gaseous Sc(acac)3, 10 Pa in 100 Pa of N2, acac: acetylacetonate / unimolecular rate theory on ωB97M(2)//PBE0-D3(BJ) (remark: the same calculation in ωB97M-V missed its lab check on main-group rates) / log10 of an upper bound on the total one-step unimolecular decomposition rate in s⁻¹ (100 °C): -21.9 / log10 of an upper bound on the total one-step unimolecular decomposition rate in s⁻¹ (200 °C): -13.0 / log10 of an upper bound on the total one-step unimolecular decomposition rate in s⁻¹ (300 °C): -7.3 / log10 of an upper bound on the total one-step unimolecular decomposition rate in s⁻¹ (400 °C): -3.2 / temperature at which an upper bound on the total one-step unimolecular decomposition rate reaches 0.01 s⁻¹: 435 °C
gaseous Hhfac, 10 Pa in 100 Pa of N2, Hhfac: hexafluoroacetylacetone (enol), hfac: hexafluoroacetylacetonate / unimolecular rate theory on PBE0-D3(BJ) (remark: the same calculation in ωB97M-V missed its lab check on main-group rates; faster routes may be missing) / log10 of an upper bound on the total one-step unimolecular decomposition rate in s⁻¹ (100 °C): -29.1 / log10 of an upper bound on the total one-step unimolecular decomposition rate in s⁻¹ (200 °C): -18.5 / log10 of an upper bound on the total one-step unimolecular decomposition rate in s⁻¹ (300 °C): -11.6 / log10 of an upper bound on the total one-step unimolecular decomposition rate in s⁻¹ (400 °C): -6.7 / temperature at which an upper bound on the total one-step unimolecular decomposition rate reaches 0.01 s⁻¹: 535 °C
gaseous Ru(C2H5)Cp(CO)2, 10 Pa diluted in 100 Pa N2 / unimolecular rate theory on ωB97M(2)//PBE0-D3(BJ) (remark: the same calculation in ωB97M-V missed its lab check on main-group rates) / log10 of an upper bound on the total one-step unimolecular decomposition rate in s⁻¹ (100 °C): -2.3 / log10 of an upper bound on the total one-step unimolecular decomposition rate in s⁻¹ (200 °C): 2.0 / log10 of an upper bound on the total one-step unimolecular decomposition rate in s⁻¹ (300 °C): 4.7 / log10 of an upper bound on the total one-step unimolecular decomposition rate in s⁻¹ (400 °C): 6.1 / temperature at which an upper bound on the total one-step unimolecular decomposition rate reaches 0.01 s⁻¹: 105 °C
gaseous MoI3, 10 Pa diluted in 100 Pa N2 / unimolecular rate theory on r²SCAN-D4//PBE0-D3(BJ) (remark: the same calculation in ωB97M-V missed its lab check on main-group rates) / log10 of an upper bound on the total one-step unimolecular decomposition rate in s⁻¹ (100 °C): -21.9 / log10 of an upper bound on the total one-step unimolecular decomposition rate in s⁻¹ (200 °C): -14.8 / log10 of an upper bound on the total one-step unimolecular decomposition rate in s⁻¹ (300 °C): -10.2 / log10 of an upper bound on the total one-step unimolecular decomposition rate in s⁻¹ (400 °C): -7.1 / temperature at which an upper bound on the total one-step unimolecular decomposition rate reaches 0.01 s⁻¹: 680 °C
gaseous cyclo[C(CH2CH3)(SiCl3)CHCHCHCH], 10 Pa in 100 Pa of N2 / unimolecular rate theory on r²SCAN-D4//PBE0-D3(BJ) (remark: the same calculation in ωB97M-V missed its lab check on main-group rates; faster routes may be missing) / log10 of an upper bound on the total one-step unimolecular decomposition rate in s⁻¹ (100 °C): -14.7 / log10 of an upper bound on the total one-step unimolecular decomposition rate in s⁻¹ (200 °C): -7.1 / log10 of an upper bound on the total one-step unimolecular decomposition rate in s⁻¹ (300 °C): -2.1 / log10 of an upper bound on the total one-step unimolecular decomposition rate in s⁻¹ (400 °C): 1.3 / temperature at which an upper bound on the total one-step unimolecular decomposition rate reaches 0.01 s⁻¹: 305 °C
gaseous chd, 10 Pa in 100 Pa of N2, chd: 1,3-cyclohexadiene / unimolecular rate theory on ωB97M-V//PBE0-D3(BJ) (remark: this method missed its lab check on main-group rates; faster routes may be missing) / log10 of an upper bound on the total one-step unimolecular decomposition rate in s⁻¹ (100 °C): -27.2 / log10 of an upper bound on the total one-step unimolecular decomposition rate in s⁻¹ (200 °C): -17.9 / log10 of an upper bound on the total one-step unimolecular decomposition rate in s⁻¹ (300 °C): -11.9 / log10 of an upper bound on the total one-step unimolecular decomposition rate in s⁻¹ (400 °C): -7.6 / temperature at which an upper bound on the total one-step unimolecular decomposition rate reaches 0.01 s⁻¹: 600 °C
gaseous Cu(hfac)(cod), 10 Pa in 100 Pa of N2, cod: 1,5-cyclooctadiene, hfac: hexafluoroacetylacetonate / unimolecular rate theory on ωB97M-V//PBE0-D3(BJ) (remark: this method missed its lab check on main-group rates; faster routes may be missing) / log10 of an upper bound on the total one-step unimolecular decomposition rate in s⁻¹ (100 °C): -4.8 / log10 of an upper bound on the total one-step unimolecular decomposition rate in s⁻¹ (200 °C): 0.4 / log10 of an upper bound on the total one-step unimolecular decomposition rate in s⁻¹ (300 °C): 3.7 / log10 of an upper bound on the total one-step unimolecular decomposition rate in s⁻¹ (400 °C): 6.0 / temperature at which an upper bound on the total one-step unimolecular decomposition rate reaches 0.01 s⁻¹: 150 °C
gaseous CH2CO, 10 Pa diluted in 100 Pa N2 / unimolecular rate theory on CCSD(T)//PBE0-D3(BJ) (remark: the same calculation in ωB97M-V missed its lab check on main-group rates; faster routes may be missing; the fastest channel needs a change of spin, so may be far slower) / log10 of an upper bound on the total one-step unimolecular decomposition rate in s⁻¹ (100 °C): -30.7 / log10 of an upper bound on the total one-step unimolecular decomposition rate in s⁻¹ (200 °C): -21.6 / log10 of an upper bound on the total one-step unimolecular decomposition rate in s⁻¹ (300 °C): -15.6 / log10 of an upper bound on the total one-step unimolecular decomposition rate in s⁻¹ (400 °C): -11.5